Simulation summary

1. NbFeNi14 [P4/mmm]: r²SCAN total magnetic moment per atom 0.67 Bohr magnetons per atom
2. LiSbTeO6 [P-31c]: r²SCAN Te 5p electron count per atom (filled states) 1.3, mean energy of the filled tellurium 5p states measured from the valence band edge -4.98 eV, O 2p electron count per atom (filled states) 5.0, mean energy of the filled oxygen 2p states measured from the valence band edge -2.13 eV
3. AcAg2BSe4 [I222]: r2SCAN + spin-orbit coupling spin splitting ΔE_VB 1 meV, valence-band linear Rashba/Dresselhaus spin-splitting coefficient 0.07 eV Å, spin-orbit-induced spin splitting in the conduction band 2 meV, conduction-band spin-splitting constant α 0.09 eV Å
4. CaBiVO5 [Pbca]: r²SCAN E(VB) − E(VB−1) 0.00 eV
5. (CH3NH3)2AgRuCl6 [P-1]: r2SCAN+rVV10 m_h* (16° from a) 6.0 mₑ, effective mass of holes at 18° to the ab-plane normal 8.4 mₑ, hole mass m_h at 11° off the b-axis 11 mₑ
6. Pd2Pt4Au [C2/m]: r²SCAN DOS(E_F) 1.53 per eV per atom
7. YSeF [P21/m]: r²SCAN r2SCAN band gap without spin-orbit coupling 2.57 eV
8. LaNi3Ga4 [P4/mmm]: r²SCAN σ_abs/V for a small spherical nanoparticle in water at λ = 400–700 nm 20 μm²/μm³, σ_abs/V for a small spherical nanoparticle in water at λ = 700–1350 nm 5.0 μm²/μm³